{"formula": "CoNi2Si6", "sg": "I4/mmm", "xc": "DFT-PBEsol", "density of states within about 0.2 eV of the Fermi level [states/eV per atom]": 0.151}
{"formula": "WC-type MoP(11-20) slab", "case": "14.6 Å film", "xc": "RPBE", "density of states within about 0.2 eV of the Fermi level [states/eV per atom]": 0.712}